First-principles data

compound	case	method	remark	result
gaseous WFCl2	name: dichlorofluorotungsten	ωB97M-V without VV10//ωB97X-D3(BJ)	not checked against measurements	mean static electronic polarizability 10.1 Å³
Ga2O3 with an amorphous structure	Ga atom (bonded to 4 O; 3.79 Å from the defect) at an O vacancy holding one H (charge -1; as H on metal; the missing O was bonded to 3 Ga; nearest metals Ga at 1.8 Å, Ga at 1.9 Å, Ga at 2.4 Å, Ga at 3.3 Å and Ga at 3.6 Å)	LAK on r2SCAN geometries	such values missed their lab check; a learned potential made the glass; metals trap two of the electrons, and in HSE06 such forms are almost never as stable as charge +1; the sign means little, as η is near 1	quadrupole coupling C_Q of ⁷¹Ga -18.4 MHz